Computed values

When Hf diffusion via vacancies in OsAl (No. 221) (starting from Hf_Os + V_Os, lowest-energy pair with Hf moved to the Al site) is calculated with RPBE on r2SCAN geometries (remark: not checked against measurements; an upper bound; activation energies built on it missed their lab check), the migration barrier in all three dimensions is 3.21 eV and the highest transition-state energy among the impurity hops, referenced to the ground-state impurity–vacancy complex is 1.77 eV. When the reaction Ni(CH2CHCH)* → Ni* + CH2CHCH* on Al-terminated Ni2Al3(10-11) is calculated with r2SCAN+rVV10//rev-vdW-DF2 (remark: the same calculation in rev-vdW-DF2 missed its lab check), the energy barrier for the surface reaction from the adsorbed initial state is 0.60 eV. We ran HSE06 on a Ta dopant on an In site (TaIn) in ordered In0.25Al0.75P (No. 215) (ordered alloy, elemental reference states for all atomic chemical potentials) (remark: a hybrid suits this metal reservoir poorly; not checked against measurements) and found that its defect formation energy with EF halfway between the VBM and CBM is 1.70 eV, its defect charge state q (EF at midgap) is 1 e, its defect formation energy at the valence band maximum (q = +2) is -0.14 eV, its defect formation energy at the valence band maximum (q = +1) is 0.50 eV and its defect formation energy at the valence band maximum (q = 0) is 1.75 eV. When the bond-breaking step CH3CH(CH3)OH* → CH3CH(CH3)O* + hydrogen adatom on molybdenum (110) with a preadsorbed PF3 density of 3.6 nm⁻² (in-plane cell area 1.12 nm²) is calculated with optB88-vdW//rev-vdW-DF2 (remark: the same calculation in rev-vdW-DF2 missed its lab check on clean surfaces' barriers; any barrier to entering the layer is left out), the transition-state energy referenced to the vapor-phase reactant is -1.04 eV. We ran r2SCAN on an O atom (bonded to 3 In at 2.07 to 2.22 Å) in amorphous In2O3 (defect-free, quenched sample 7) (remark: such values missed their lab check; a learned potential made the glass) and found that its ¹⁷O C_Q is 5.46 MHz and its η (EFG) is 0.72. We ran RPBE on r2SCAN geometries on Zn on Ti's site in amorphous Ti47N33O20 (mean over sites) (remark: not checked against measurements; a learned potential made the glass; only 1 site gave a value; sites were chosen for an easy hop of the host's atom) and found that its vacancy binding energy, Eb, with a neighbouring Ti vacancy (positive if attractive) is -0.15 eV. When thermal ALD of CuAl2 on Al/Cu-terminated θ-CuAl2(101) from [Cu(iPr-amd)]2, then AlH3(N(CH3)3) (doses: 10 Pa for 2 s then 100 Pa for 10 s, with 5 s purges, iPr-amd: N,N'-diisopropylacetamidinate) is calculated with a mean-field microkinetic model on r2SCAN+rVV10//rev-vdW-DF2 (worse than guessing on published processes) (remark: this model missed its lab check; growth from the precursor alone may be false; the precursor already loosens a ligand as it lands; the model has no sink for the precursor's carbon, so any that stays limits growth; saturation is unsure, as dense layers rebuild the surface; unlimited, CVD-like growth from an endless supply of gas, off the film's composition, with solid C favoured; the amount may depend on the film's assumed reach; the co-reactant alone keeps depositing its own metal), the net Al growth per cycle at 300 °C is 1.2e+07 atoms/nm² and the net Cu growth per cycle at 300 °C is 2700 atoms/nm². We ran HSE06 on r2SCAN geometries on an O atom (bonded to 3 In; 3.38 Å from the defect) at interstitial H (charge -1; as H on metal; nearest metals In at 1.8 Å, In at 2.1 Å, Zn at 3.0 Å, In at 3.1 Å and In at 3.4 Å) in amorphous In-Ga-Zn oxide (In:Ga:Zn = 4:1:1) (remark: such values missed their lab check; a learned potential made the glass; usually not the lowest form at this charge) and found that its ¹⁷O C_Q is 4.66 MHz. We ran ωB97M-V//ωB97X-D3(BJ) on the gas-phase dissociative electron attachment e⁻ + BMe2(OPh) → BMe2 + OPh⁻ (remark: not checked against measurements) and found that its 0 K thermochemical limit for the reaction is 2.91 eV. When an In atom (neighbours O at 2.09, 2.16, 2.18, 2.21 and 2.29 Å; H at 1.92 Å; nearest metal In at 3.15 Å; 1.92 Å from the defect) at an O vacancy holding two H (charge +2; as one H on metal and a hydroxyl; the missing O was bonded to 3 In and 1 Ga; nearest metals In at 2.1 Å, Ga at 2.2 Å, In at 2.2 Å, In at 2.5 Å and In at 3.4 Å) in amorphous In-Ga mixed oxide with a molar In-to-Ga ratio of 3:1 is calculated with HSE06 ΔSCF on r2SCAN geometries (remark: not checked against measurements; a learned potential made the glass; without the cell's charged background, about 0.2 eV higher per unit of positive charge), the XPS chemical shift ΔEb of the In 3d level relative to its mean in the defect-free film is -0.01 eV. When an O atom (bonded to C; O-C 1.14 Å) of intact adsorbed Ni(CO)4 on NiSi(010) (clean surface, Pnma indexing, b = shortest axis) (coverage = 0.89/nm2) is calculated with r2SCAN ΔSCF on r2SCAN+rVV10 geometries (remark: not checked against measurements; the thin slab distorts; the surface is metastable, as it has a lower form; partly dissociated, with a bond stretched by over 18%; at best metastable, as a reacted form is lower; a charge-transfer final state, so the main line may lie higher), the BE(O 1s) + Φ(adsorbate-free surface) − BE(O 1s, O bonded to C in Ni(CO)4 gas) is -2.35 eV and the electronic relaxation part of the work-function-corrected oxygen 1s XPS shift vs. O attached to C in Ni(CO)4 vapour (Φ of the adsorbate-free surface added) is -2.62 eV. When the band of the symmetric Ru-C stretch of CH3 bonded to three Ru (one mode per cell) at the reacting site after the step AlMe3 → AlMe2* + Me* on Ru(0001), with a quarter layer of O in hcp hollows (2×2) (in-plane cell area of 1.0 nm²) is calculated with rev-vdW-DF2 (remark: not checked against measurements; the product may have lower forms), the absolute IR intensity A per cell (E-field perpendicular to the surface) is 0.5 km/mol. When an O atom (bonded to 2 In and 2 Zn at 1.95 to 2.37 Å) in amorphous In-Zn mixed oxide with a molar In-to-Zn ratio of 1:5 (defect-free quenched configuration #4) is calculated with HSE06 on r2SCAN geometries (remark: such values missed their lab check; a learned potential made the glass), the ¹⁷O C_Q is -2.28 MHz. We ran rev-vdW-DF2 on a bilayer of α-In2Se3-type In2S3 (fourfold side up) on α-In2Se3-type In2S3 (fourfold side down) midway between AbBcA BaCcB and AbBcA CbAaC stacking (ε_biaxial = -2%, registry given bottom first, anions in caps) (remark: not checked against measurements; a layer's own planes slip at some shifts, so it may keep its form only by symmetry) and found that its total energy relative to the AbBcA BaCcB stacking is 19.36 meV per unit cell and its interlayer spacing d (between the facing atomic planes) is 3.078 angstrom. We ran rev-vdW-DF2 on CH2CHCH(CH2)O* dissociation to CH2CHCHCH2* + O* at the (100) surface of rhodium (remark: this method missed its lab check) and found that its energy barrier for the surface reaction from the adsorbed initial state is 0.65 eV. We ran r2SCAN on an O atom (bonded to 2 In and 1 Ga; 3.64 Å from the defect) at interstitial H (charge -1; as H on metal; nearest metals Zn at 1.6 Å, In at 1.9 Å, In at 2.8 Å, Ga at 3.1 Å and In at 3.4 Å) in amorphous mixed oxide of indium, gallium and zinc in the atomic proportions 3:2:1 (remark: such values missed their lab check; a learned potential made the glass; usually not the lowest form at this charge; includes a lasting rearrangement of the glass) and found that its ¹⁷O C_Q is 4.98 MHz and its η (EFG) is 0.40.